DFT results

The H-H pair (Hᵢ–Hᵢ) in 2H-tungsten diselenide (2H polytype, at the measured lattice, charge 0, atom: W with 6 Se at 2.50 to 2.53 Å, 4.9 Å from the defect) was studied in r²SCAN ΔSCF (remark: such values missed their lab check, which had only other elements), where its W 4f core-level shift relative to the perfect crystal equals -0.03 eV, its initial-state component of the tungsten 4f XPS chemical shift, referenced to the defect-free host equals -0.03 eV and its screening contribution to the W 4f binding-energy shift with respect to the pristine crystal equals 0.00 eV.

The H-H pair (Hᵢ–Hᵢ) in tungstenite (tungsten disulfide) (P6₃/mmc) (2H polytype, at the measured lattice, charge 0, atom: W with 6 S at 2.38 to 2.41 Å, 4.7 Å from the defect) was studied in HSE06 ΔSCF on r²SCAN geometries (remark: such values missed their lab check, which had only other elements), where its W 4f core-level shift relative to the perfect crystal equals -0.03 eV.